DFT results

1. Pd2Pb in P63/mmc, #194, +2% biaxial strain in the (0001) plane, other dimensions held: r2SCAN meta-GGA mean NN distance 2.788 Å, minimum first-shell coordination distance d_min of Pd 2.744 Å, longest Pd bond length in the first coordination shell 3.098 Å
2. MgVF5 in C2/c, on the lattice of MgInF5: r2SCAN meta-GGA mean NN distance 1.963 Å, average distance from the V site to its 7 nearest neighbors 2.107 Å